{"formula": "ThNiCu2", "sg": "R-3m, No. 166", "case": "(01-18) facet, no spin", "xc": "DFT (r2SCAN)", "E_vac − E_F [eV]": 3.6}
{"formula": "HfTa2Co2CuInSn2", "sg": "P3m1, No. 156", "case": "(11-20) facet, no spin", "xc": "DFT (r2SCAN)", "E_vac − E_F [eV]": 4.3}
{"formula": "Hf2N", "sg": "P-3m1, No. 164", "case": "(01-11) facet", "xc": "DFT (r2SCAN)", "E_vac − E_F [eV]": 4.0}
{"formula": "NiPdSb2", "sg": "P-3m1, No. 164", "case": "(01-12) facet, no spin", "xc": "r²SCAN+rVV10", "E_vac − E_F [eV]": 4.8}
{"formula": "RhZr2N2Se2", "sg": "R-3m", "case": "(10-14) surface", "xc": "DFT (r2SCAN)", "E_vac − E_F [eV]": 4.9}
{"formula": "MgTiPt2", "sg": "Fm-3m, No. 225", "case": "(111) facet", "xc": "DFT-PBEsol", "E_vac − E_F [eV]": 4.0}
{"formula": "SrSc3InO2", "sg": "P4/nmm", "case": "(001) surface", "xc": "DFT (r2SCAN)", "E_vac − E_F [eV]": 2.3}
{"formula": "Ni3Pt3GeSi2", "sg": "P-62m, No. 189", "case": "(30-32) facet, no spin", "xc": "DFT (r2SCAN)", "E_vac − E_F [eV]": 4.9}
{"formula": "Ti2MnRu3Si2", "sg": "P-4m2, No. 115", "case": "(111) facet", "xc": "DFT (r2SCAN)", "E_vac − E_F [eV]": 4.0}
{"formula": "Sc2CuAl", "sg": "Fm-3m", "case": "(311) surface", "xc": "DFT (r2SCAN)", "E_vac − E_F [eV]": 3.5}
{"formula": "TiB2", "sg": "C2/m, No. 12", "case": "(001) facet", "xc": "DFT (r2SCAN)", "E_vac − E_F [eV]": 4.8, "lab value": "TiB2 (P6/mmm): work function = 4.19 eV"}
{"formula": "VRh4Cu3", "sg": "C2/m, No. 12", "case": "(001) facet", "xc": "DFT (r2SCAN)", "E_vac − E_F [eV]": 4.7}